Calculated properties

formula & case & method & remark & lower limit of log10 of the uptake rate on TiN(100) over that on Si3N4 at 150 °C & lower limit of log10 of the uptake rate on TiN(100) over that on Si3N4 at 250 °C & lower limit of log10 of the uptake rate on TiN(100) over that on Si3N4 at 350 °C & upper estimate of the log10 relative uptake rate, TiN (100) versus Si3N4, at 150 °C & upper estimate of the log10 relative uptake rate, TiN (100) versus Si3N4, at 250 °C & upper estimate of the log10 relative uptake rate, TiN (100) versus Si3N4, at 350 °C \\
\hline
pristine TiN(100) compared to amorphous Si3N4 bearing NH2 (4.3 nm⁻²) and NH (4.3 nm⁻²) & initial uptake of tricarbonyl(trimethylenemethane)ruthenium after the inhibitor thiophene (100 Pa; a full layer wherever it stays), precursor pressure at the surface 10 Pa & transition-state theory on rev-vdW-DF2//r2SCAN+rVV10 (no better than guessing on published processes) & this method missed its lab check on sticking probabilities; first steps on ideal surfaces, not a film's selectivity; one patch of a glass that a learned potential made; the limits are for a further step that takes 1 s or no time; the slab has a lower form; this approach missed its lab check on selectivity & 3.8 & 0.6 & -1.6 & 13.7 & 12.0 & 9.7 \\